Formula	Space group	Case	Theory	Remark	Result	experiment
H₄MgZnO₄	C2/m	-	LDA+U	-	theoretical largest Eg near the Fermi energy 3.014 eV; theoretical gap between the highest occupied and lowest unoccupied levels 3.014 eV	-
Mg3Cd3S5Se	P3m1	-	HSE06@PBE	-	theoretical largest Eg near the Fermi energy 1.510 eV; theoretical gap between the highest occupied and lowest unoccupied levels 1.510 eV	-
Te₄Se₅	P1	-	r²SCAN	-	theoretical largest Eg near the Fermi energy 0.363 eV; theoretical gap between the highest occupied and lowest unoccupied levels 0.363 eV	-
SrCu₂O₂	I4₁/amd	substitutional nitrogen impurity at the oxygen site (N_O), 12.5% N substitution	PBEsol+D3(BJ)	-	theoretical largest Eg near the Fermi energy 1.598 eV; theoretical gap between the highest occupied and lowest unoccupied levels 0.000 eV	undoped SrCu2O2 (tetragonal, I41/amd): band gap = 3.3 eV (direct)
BeCl₂	C2/c	substitutional oxygen impurity at the chlorine site (O_Cl), 1 of 20 replaced	HSE06@PBE	-	theoretical largest Eg near the Fermi energy 5.705 eV; theoretical gap between the highest occupied and lowest unoccupied levels 2.198 eV; net μ_spin per cell 1 Bohr magnetons; largest on-site spin moment 0.433 Bohr magnetons	-
rutile MgF₂	-	substitutional indium impurity at the magnesium site (In_Mg), 1 of 8 replaced	LDA	-	theoretical largest Eg near the Fermi energy 4.180 eV; theoretical gap between the highest occupied and lowest unoccupied levels 0.000 eV	undoped MgF2 (P42/mnm): band gap = 12.0 eV
CaPbF₄	R3̄m	substitutional indium impurity at the lead site (In_Pb), biaxial ε∥ = -1% in (0001) ({111} in cubic indices), 1/4 substitution	PBE0@PBE	-	theoretical largest Eg near the Fermi energy 3.022 eV; theoretical gap between the highest occupied and lowest unoccupied levels 1.969 eV; net μ_spin per cell 0.998 Bohr magnetons; largest on-site spin moment 0.336 Bohr magnetons	-
ScIn₂Al₃N₆	P3m1	-	HSEsol	-	theoretical largest Eg near the Fermi energy 1.754 eV; theoretical gap between the highest occupied and lowest unoccupied levels 1.754 eV	-
LuNaSSe	I4₁md	neutral sodium-on-lutetium antisite (Na_Lu), cell size N_atoms = 32	PBE0	doubtful: the moment doesn't fit the electron count, so bands are partly filled on this k-mesh	theoretical largest Eg near the Fermi energy 2.946 eV; theoretical gap between the highest occupied and lowest unoccupied levels 0.000 eV; net μ_spin per cell 1.25 Bohr magnetons; largest on-site spin moment 0.194 Bohr magnetons	-
CuInSe2	P-4m2	-	HSE06	-	theoretical largest Eg near the Fermi energy 0.694 eV; theoretical gap between the highest occupied and lowest unoccupied levels 0.694 eV	CuInSe2 (chalcopyrite, I-42d): band gap = 1.04 eV (300 K)
WMo₃Se₈	P6̄m2	neutral selenium-site vacancy (V_Se) (site 3 of 4), cell size N_atoms = 36	HSE06@PBE	-	theoretical largest Eg near the Fermi energy 0.804 eV; theoretical gap between the highest occupied and lowest unoccupied levels 0.804 eV	-
Na₃VO₄	I4̄2m	neutral oxygen-site vacancy (v_O), 32-atom supercell at +2.4% (001) epitaxial strain	HSE06	-	theoretical largest Eg near the Fermi energy 2.761 eV; theoretical gap between the highest occupied and lowest unoccupied levels 2.726 eV	-
MgCd₃Zn₂S₆	P3m1	neutral magnesium-on-sulfur antisite (Mg_S) (site 4 of 6), cell size N_atoms = 36	HSE06@PBE	-	theoretical largest Eg near the Fermi energy 0.847 eV; theoretical gap between the highest occupied and lowest unoccupied levels 0.361 eV	-
AlB₂N₂P	Cm	neutral nitrogen-site vacancy (V_N) (next to 2 B), cell size N_atoms = 36	PBE+D3(BJ)	-	theoretical largest Eg near the Fermi energy 0.353 eV; theoretical gap between the highest occupied and lowest unoccupied levels 0.000 eV	-
Cu4ICl3	R3m	S substituting for I, under -1% of biaxial strain in the (111) plane (on the ordered crystal's own axes), 1 in 4	r²SCAN	-	theoretical largest Eg near the Fermi energy 1.097 eV; theoretical gap between the highest occupied and lowest unoccupied levels 0.000 eV	-
hexagonal Ge₂Sb₂Te₅	P3̄m1	-	LDA (VWN)	-	theoretical largest Eg near the Fermi energy 0.342 eV; theoretical gap between the highest occupied and lowest unoccupied levels 0.342 eV	optical gap = 0.5 eV (hexagonal)
GeSiO₄	Pmmm	neutral silicon-on-germanium antisite (Si_Ge) (site 2 of 2), cell size N_atoms = 36	PBEsol+D3	-	theoretical largest Eg near the Fermi energy 3.000 eV; theoretical gap between the highest occupied and lowest unoccupied levels 3.000 eV	-
GaAl₅P₃As₃	P3m1	-	PBEsol	-	theoretical largest Eg near the Fermi energy 1.218 eV; theoretical gap between the highest occupied and lowest unoccupied levels 1.218 eV	-
Mg₃NP	Pnma	neutral phosphorus-on-nitrogen antisite (P_N), cell size N_atoms = 40	LDA	-	theoretical largest Eg near the Fermi energy 1.266 eV; theoretical gap between the highest occupied and lowest unoccupied levels 1.266 eV	-
Al₂O₃	R3̄	-	LDA	-	theoretical largest Eg near the Fermi energy 6.097 eV; theoretical gap between the highest occupied and lowest unoccupied levels 6.097 eV	Al2O3 (phase not stated): band gap = 8.8 eV
GeSi₁₅	Amm2	substitutional boron impurity at the silicon site (B_Si) (site 4 of 8), 1 of 30 replaced	PBE	-	theoretical largest Eg near the Fermi energy 0.494 eV; theoretical gap between the highest occupied and lowest unoccupied levels 0.000 eV	-
InGa3Al2N6	P3m1	neutral O interstitial, 36-atom cell	PBE0@PBE	-	theoretical largest Eg near the Fermi energy 2.961 eV; theoretical gap between the highest occupied and lowest unoccupied levels 2.961 eV	-
TlInP₂S₇	C2	substitutional germanium impurity at the phosphorus site (Ge_P), 16.7% Ge substitution	PBE	doubtful: the moment doesn't fit the electron count, so bands are partly filled on this k-mesh	theoretical largest Eg near the Fermi energy 1.709 eV; theoretical gap between the highest occupied and lowest unoccupied levels 0.000 eV	-
Na₂CrO₄	Cmcm	-	HSE06	doubtful	theoretical largest Eg near the Fermi energy 4.277 eV; theoretical gap between the highest occupied and lowest unoccupied levels 4.277 eV	-
Mo2SSe3	P3m1	neutral S vacancy, 24-atom cell	HSE06@PBE	-	theoretical largest Eg near the Fermi energy 0.494 eV; theoretical gap between the highest occupied and lowest unoccupied levels 0.494 eV	-
Al3As2Sb	P3m1	neutral Al vacancy (next to 4 As), 24-atom cell	MS2	-	theoretical largest Eg near the Fermi energy 1.174 eV; theoretical gap between the highest occupied and lowest unoccupied levels 0.000 eV	-
GaP	P3m1	substitutional lead impurity at the gallium site (Pb_Ga), 1 of 18 replaced	MS2	doubtful: the moment doesn't fit the electron count, so bands are partly filled on this k-mesh	theoretical largest Eg near the Fermi energy 0.834 eV; theoretical gap between the highest occupied and lowest unoccupied levels 0.000 eV	undoped GaP (cubic, F-43m): band gap = 2.26 eV (300 K)
YScInN₃	P3m1	neutral scandium-on-indium antisite (Sc_In), cell size N_atoms = 24	HSE06	-	theoretical largest Eg near the Fermi energy 1.976 eV; theoretical gap between the highest occupied and lowest unoccupied levels 1.976 eV	-
Sr2SnS4	Ama2	neutral S-on-Sn antisite, 28-atom cell	PBEsol	-	theoretical largest Eg near the Fermi energy 1.293 eV; theoretical gap between the highest occupied and lowest unoccupied levels 1.293 eV	-
alpha-cristobalite SiO₂	P4₁2₁2	-	HSE06@PBE	-	theoretical largest Eg near the Fermi energy 7.572 eV; theoretical gap between the highest occupied and lowest unoccupied levels 7.572 eV	SiO2 (phase not stated): band gap = 9.0 eV (indirect)
Mg9Te8S	Cm	middle pair	r²SCAN	-	theoretical largest Eg near the Fermi energy 2.988 eV; theoretical gap between the highest occupied and lowest unoccupied levels 2.988 eV	-
zinc-blende CdSe	F-43m	-	HSE06@PBE	-	theoretical largest Eg near the Fermi energy 1.235 eV; theoretical gap between the highest occupied and lowest unoccupied levels 1.235 eV	band gap = 1.7 eV (zincblende, 300 K)